Calculated properties

We ran TM on TaMnPt₂ (P4/mmm, #123) (remark: doubtful: the average over energy may be far from the value at the Fermi level itself, and can even change the other way) and found that its mean density of states in a window of roughly ±0.4 eV centred on EF is 0.428 states/eV per atom and its spin polarization P close to the Fermi level is -52.33 %. We ran v2-sregTM on I substituting for Se in Ni5InSe (P4/mmm) (1 in 4) and found that its mean density of states in a window of roughly ±0.4 eV centred on EF is 0.667 states/eV per atom. When a neutral missing C atom (v_C) (next to 1 Al, 3 Nb and 2 Ti) in TiAlNb₂C₄ (P-1, #2) (simulation box of 32 atoms) is calculated with PBEsol, the mean density of states in a window of roughly ±0.4 eV centred on EF is 0.265 states/eV per atom. When a neutral O interstitial in SrPdAg4 (P-6m2) (36-atom cell) is calculated with r²SCAN (remark: doubtful), the mean density of states in a window of roughly ±0.4 eV centred on EF is 0.247 states/eV per atom.